HSE06 on r2SCAN geometries run on glassy Ga2O3, Ga atom (bonded to 5 O; 3.19 Å from the defect) at an O vacancy (charge +2; the missing O was bonded to 4 Ga; nearest metals Ga at 2.0 Å, Ga at 2.1 Å, Ga at 2.5 Å, Ga at 2.7 Å and Ga at 3.1 Å) (remark: such values missed their lab check; a learned potential made the glass) finished: quadrupole coupling C_Q of ⁷¹Ga = -12.6 MHz
PBEsol ΔSCF on r2SCAN+rVV10 geometries run on bare zinc-blende ZnS(110), surface Zn atom (bonded to 3 S, and to N of the adsorbate; level with the adsorbate-free surface's top heavy atom) beside intact adsorbed SiMe3(NMe2), coverage 0.82 × 10¹⁴ cm⁻² (remark: its lab check passed, but had no case like this) finished: core-level Zn 2p3/2 binding-energy shift (relative to the substrate's own line) = -0.22 eV
LC-ωPBE-D3(BJ)/SMD//B3LYP-D4 run on Si-Ge hydrolysis step in acidic wet etching of SiGe (modeled by the SiH(GeH3)(OH)-GeH3 cluster) with aqueous H3O⁺, direct mechanism with no adduct intermediate, 3 additional explicit waters, etchant concentration 1 mol/L (remark: this method missed its lab check; in ωB97M-V/SMD it lies below a neighboring minimum, so is no barrier from that side; probably too high, as the hydronium must stay beside the bond) finished: Gibbs energy of the second transition state relative to the separated reactants (2 H transfers, 25 °C) = 125.8 kJ/mol
ωB97M-V//ωB97X-D3(BJ) run on gaseous BMe3(thf), name: trimethyl(tetrahydrofuran)boron finished: C 2p share of the orbital emptied by vertical ionization = 56 %, B 2p share of the orbital emptied by vertical ionization = 13 %, H 1s share of the orbital emptied by vertical ionization = 13 %, O 2p share of the orbital emptied by vertical ionization = 11 %, root-mean-square radius of the orbital emptied by vertical ionization = 1.9 Å
r2SCAN run on Al [Fm-3m, No. 225], silicon diffusion via vacancies, substituting for Al, as a complex with a vacant Al site finished: magnetic moment of Si (in the lowest state) = 0 μB, relaxation volume (in the lowest state) = -6.7 Å³, shortest Si-Al distance (in the lowest state) = 2.77 Å
r2SCAN run on zinc-blende ZnSe [F-43m], interstitial H, charge -1, C2v symmetry, atom: the defect's H, with 2 Zn as neighbours (remark: the structure may be metastable in r2SCAN) finished: bond angle Zn-H-Zn = 115 degrees
ωB97M-V//ωB97X-D3(BJ) run on reactant complex of the gas-phase reaction Hf(CH3)2Cp2 + HOSiH2OSiH2OH → Hf(OSiH2OSiH2OH)(CH3)2Cp + CpH, singlet; path: direct proton transfer from the second OH; second reactant: a molecular model of a pair of neighbouring silanols; surface modeled: silica (remark: not checked against measurements) finished: enthalpy at 298 K relative to the separated reactants = -28.5 kJ/mol
r2SCAN run on luzonite Ga3AlAs4 [P-43m], Na on Al's site, an ordered alloy finished: distance from the Na atom to its nearest neighbour, As (charge 0) = 2.71 Å, displacement of the Na atom from the lattice site (charge 0) = 0.46 Å, distance from the Na atom to its nearest neighbour, As (charge -1) = 2.65 Å, displacement of the Na atom from the lattice site (charge -1) = 0.38 Å, distance from the Na atom to its nearest neighbour, As (charge -2) = 2.60 Å, displacement of the Na atom from the lattice site (charge -2) = 0.02 Å